Formula & Symmetry & System & Functional & Remark & Net moment [μB/atom] \\
\hline
Co$_3$Mg$_2$O$_5$ & Imm2 & - & r²SCAN+rVV10 & - & 0.90 \\
Mn$_6$N$_2$PtRu & P4/mmm & - & DFT-PBE & doubtful & 1.21 \\
LiMn5O8 & R3m & - & DFT-r2SCAN & - & 1.43 \\
Fe2CoNiB4 & Pm & +2.4% shear strain between [100] and [010] & DFT-PBEsol & - & 0.14 \\
S$_6$Se$_2$Sn$_3$V & P2/m & -0.8% biaxial strain in the (001) plane & PBE+D3(BJ) & - & 0.06 \\
Fe$_2$LiO$_8$P$_2$ & Cm & - & PBE+U & - & 0.00 \\
MoS$_2$Te$_2$V & P$\bar{6}$m2 & on the lattice of WMoS2Te2 & DFT-PBE & - & 0.11 \\
O$_6$ScV$_2$Y & P$\bar{3}$m1 & spins ferromagnetic & DFT-r2SCAN & - & 0.40 \\